Computed values

PBE predicts that ScCuTe₂ [P3m1] has an enthalpy of formation of -0.76 eV per atom.

r2SCAN predicts that the (001) surface of Pt2Mo-type VNi2 [Immm] (7.5 Å film) has a work function Φ of 4.94 eV.